Relaxed structures from a DFT study of Ta on W's site next to a vacancy of S in WS2 (P63/mmc); 2H polytype, at the measured lattice

They can include metastable forms, forms that only their symmetry keeps from distorting, and reference structures, such as a clean host or a free molecule. Many lattices were held, and may come from another functional. Learned potentials proposed many of the starting structures, and made any amorphous part.

A supercell with the defect (79 S, 1 Ta and 39 W atoms, charge -1), relaxed in r2SCAN:
119
Lattice="6.306 -10.9223 0 3.153 0 12.323 -11.0355 -8.1917 0" pbc="T T T"
S -3.155 -18.204 1.515
S -4.731 -15.474 1.514
S -1.578 -15.474 1.513
S -6.307 -12.743 1.512
S -3.155 -12.743 1.513
S 0 -12.743 1.513
S 3.153 -12.743 1.516
S -7.884 -10.011 1.513
S -4.731 -10.012 1.514
S -1.577 -10.012 1.514
S 1.577 -10.012 1.515
S 4.729 -10.012 1.516
S -6.307 -7.282 1.514
S -3.154 -7.282 1.516
S 0 -7.282 1.517
S 3.153 -7.282 1.516
S -4.729 -4.552 1.515
S -1.578 -4.552 1.518
S 1.576 -4.552 1.516
S -0.001 -1.82 1.516
W -4.73 -17.293 3.083
W -1.577 -17.294 3.081
W -6.307 -14.561 3.082
W -3.154 -14.563 3.081
W -0.001 -14.563 3.08
W -7.882 -11.832 3.078
W -4.731 -11.833 3.081
W -1.578 -11.833 3.08
W 1.577 -11.832 3.082
W 4.73 -11.832 3.083
W -9.459 -9.102 3.083
W -6.307 -9.103 3.082
W -3.154 -9.103 3.082
W 0 -9.102 3.083
W 3.153 -9.101 3.083
W -4.73 -6.372 3.082
W -1.577 -6.372 3.084
W 1.577 -6.37 3.084
W -3.153 -3.641 3.084
W 0.001 -3.641 3.083
S -3.153 -18.204 4.649
S -4.73 -15.471 4.649
S -1.577 -15.473 4.647
S -6.31 -12.74 4.649
S -3.155 -12.742 4.647
S -0.001 -12.743 4.647
S 3.153 -12.742 4.649
S -7.883 -10.016 4.649
S -4.731 -10.014 4.649
S -1.577 -10.013 4.648
S 1.577 -10.012 4.649
S -6.307 -7.283 4.649
S -3.154 -7.283 4.649
S -4.731 -4.551 4.648
S 4.73 -10.012 4.65
S 0.001 -7.281 4.651
S 3.154 -7.28 4.65
S -1.575 -4.55 4.651
S 1.581 -4.548 4.65
S 0.001 -1.821 4.651
S -1.576 -17.299 7.653
S -3.163 -14.559 7.654
S 0.007 -14.561 7.651
S 3.179 -14.561 7.658
S -4.819 -11.84 7.692
S -1.59 -11.829 7.656
S 1.584 -11.826 7.662
S 4.747 -11.839 7.674
S -6.313 -9.145 7.667
S -3.162 -9.114 7.667
S 0.012 -9.09 7.663
S 3.159 -9.081 7.679
S 6.3 -9.096 7.66
S -4.724 -6.377 7.653
S -1.561 -6.37 7.66
S 1.627 -6.31 7.691
S 4.684 -6.31 7.689
S 0.097 -3.647 7.695
S 1.586 -0.95 7.669
W -1.575 -15.473 9.214
W 1.589 -15.474 9.216
W -3.168 -12.744 9.224
W -0.002 -12.741 9.218
W 3.16 -12.743 9.228
W -4.738 -10.028 9.244
W -1.573 -10.009 9.224
W 1.581 -10.007 9.231
W 4.736 -10.01 9.233
W 7.884 -10.01 9.222
W -6.305 -7.283 9.219
W -3.149 -7.284 9.222
W 0.014 -7.27 9.23
W 6.298 -7.271 9.225
W -1.552 -4.553 9.228
W 0.015 -1.836 9.249
W 3.157 -7.262 9.259
W 1.65 -4.534 9.3
W 4.663 -4.534 9.298
Ta 3.156 -1.892 9.278
S -1.573 -17.291 10.779
S -3.149 -14.563 10.782
S 0.005 -14.565 10.779
S 3.164 -14.568 10.787
S -4.738 -11.849 10.813
S -1.58 -11.835 10.785
S 1.575 -11.835 10.789
S 4.732 -11.834 10.799
S -6.298 -9.087 10.823
S -3.146 -9.102 10.792
S 0.003 -9.097 10.793
S 3.158 -9.106 10.805
S 6.314 -9.093 10.791
S -4.726 -6.369 10.783
S -1.572 -6.372 10.788
S 1.572 -6.361 10.828
S 4.745 -6.36 10.826
S 0.018 -3.657 10.817
S 1.578 -0.893 10.825
S 3.158 -3.662 10.92
